Simulation summary

crystal & system & functional & remark & ⁶⁷Zn C_Q [MHz] \\
\hline
a-InGaZnO₄ at a low density of 5.53 g/cm³ & Zn atom (bonded to 4 O; 3.46 Å from the defect) at interstitial H (charge -1; as a hydroxyl; nearest metals Zn at 2.4 Å, Zn at 2.4 Å, Ga at 2.5 Å, In at 2.9 Å and Ga at 2.9 Å) & HSE06 on r2SCAN geometries & such values missed their lab check; a learned potential made the glass; metals trap two of the electrons, and in HSE06 such forms are almost never as stable as charge +1; includes a lasting rearrangement of the glass & 17.4 \\